Simulation summary

## ordered Sr0.5Ca0.5As [P-62m], conduction electrons
HSE06 + SOC results
thermopower S with 1e+18 carriers/cm³ at 600 K: -601 μV K⁻¹
thermopower S with 1e+19 carriers/cm³ at 600 K: -448 μV K⁻¹
thermopower S with 1e+20 carriers/cm³ at 600 K: -250 μV K⁻¹
thermopower S with 1e+21 carriers/cm³ at 600 K: -63 μV K⁻¹